DFT results

formula, space group, case, theory, remark, result
Ag2CaSrO4, C2/m, -, DFT (r2SCAN), -, hole effective mass m_h* harmonically averaged over directions 0.817 m_e; total-energy difference E − E(ordered P-1) 17.65 meV atom⁻¹
PbCaTeO6, P312, at the lattice parameters of SrPbTeO6, hybrid DFT (HSE06), doubtful, hole effective mass m_h* harmonically averaged over directions 5.513 m_e
Mn2GeI6, C2/m, -, r2SCAN+rVV10, -, hole effective mass m_h* harmonically averaged over directions 0.777 m_e; highest spin magnetic moment among all atomic sites 4.634 μ_B
Ba2CN2Cl2, C2/m, -, DFT (r2SCAN), doubtful, hole effective mass m_h* harmonically averaged over directions 5.896 m_e
SrNiO3, P63mc, -1.5% biaxial strain in the (11-20) plane, WC, doubtful, hole effective mass m_h* harmonically averaged over directions 3.567 m_e
SnSi3As4S4, P1, -, rev-vdW-DF2, -, hole effective mass m_h* harmonically averaged over directions 1.016 m_e
CaSbAsO6, P-31m, at the lattice parameters of SrSbAsO6, DFT (r2SCAN), doubtful: two programs disagree under PBEsol, hole effective mass m_h* harmonically averaged over directions 6.412 m_e
Na2NiCl5, I4mm, -, DFT (LDA), doubtful: the gap is so narrow that the bands may be inverted, hole effective mass m_h* harmonically averaged over directions 2.470 m_e
BaHOBr, P6_3mc, at the lattice parameters of SrHOBr, DFT (PBEsol), doubtful: two programs disagree under PBEsol, hole effective mass m_h* harmonically averaged over directions 2.627 m_e
Cs2N3Cl, P4/mbm, -, DFT (PBEsol), doubtful, hole effective mass m_h* harmonically averaged over directions 2.640 m_e
BiCd2Mg2Cs4Sb3, Fmm2, pressurized to 1.5 GPa, DFT (r2SCAN), -, hole effective mass m_h* harmonically averaged over directions 0.383 m_e
lead iodide, -, ultrathin sheet, rSCAN, -, hole effective mass m_h* harmonically averaged over directions 1.260 m_e